{"compound": "GeH4 on the GaN(0001) surface with 3/4 ML NH2 and 1/4 ML NH3 on the top Ga atoms", "system": "adsorbed without dissociation, 0.95/nm²", "method": "r2SCAN+rVV10", "remark": "the slab has an unscreened polarization field", "shortest nonbonded distance from adsorbate Ge to surface N [Å]": 3.37, "largest change in Ge-H bond length on adsorption [Å]": 0.006}